When a (101) slab of tetragonal Ni2PdCo3 (P4/mmm) (d_slab = 9.8 Å) is calculated with vdW-DF2, the average DOS within approximately ±0.2 eV of the Fermi level is 1.309 states/eV per atom, the spin polarization P close to the Fermi level is -78.98 % and the maximum local spin moment is 1.923 Bohr magnetons.

When a sheet of ZrNbSe4 (P2/m) (1 layer) is calculated with rev-vdW-DF2, the average DOS within approximately ±0.2 eV of the Fermi level is 0.452 states/eV per atom.

When a (100) slab of tetragonal AgRh2Zr2 (P4/mbm) (d_slab = 3.7 Å) is calculated with DFT-HSE06 (remark: doubtful), the average DOS within approximately ±0.2 eV of the Fermi level is 0.544 states/eV per atom.

We ran SOGGA on Pt4In (Imma) and found that its average DOS within approximately ±0.2 eV of the Fermi level is 0.657 states/eV per atom.

We ran r2SCAN+D3(BJ)-ATM on the (0001) surface of Mg3YZn3 (P63/m) (6.8 Å film) and found that its average DOS within approximately ±0.2 eV of the Fermi level is 0.635 states/eV per atom.

When a (100) slab of tetragonal InNi2Lu2 (P4/mbm) (d_slab = 7.2 Å) is calculated with optB88-vdW (remark: doubtful), the average DOS within approximately ±0.2 eV of the Fermi level is 0.761 states/eV per atom.

When a (110) slab of tetragonal Ni2PtFe2Mn (P4mm) (d_slab = 7.4 Å) is calculated with DFT-PBEsol (remark: not the ground state), the average DOS within approximately ±0.2 eV of the Fermi level is 0.964 states/eV per atom, the spin polarization P close to the Fermi level is -50.30 % and the maximum local spin moment is 4.005 Bohr magnetons.

When Mn (P63/mmc) is calculated with vdW-DF3-opt1, the average DOS within approximately ±0.2 eV of the Fermi level is 1.355 states/eV per atom.